Calculated properties

MoPt4 in I4/mmm, no. 139 | r2SCAN | mean density of states in a window of roughly ±0.2 eV centred on E_F 0.931 states/eV per atom
Al5CoNi2Ru2(1 1 0) surface in P4/mmm, no. 123, 8.3-Å-thick slab | HSE06 | mean density of states in a window of roughly ±0.2 eV centred on E_F 0.269 states/eV per atom | spin polarization near E_F 0.99 % | largest atomic spin magnetic moment 1.591 Bohr magnetons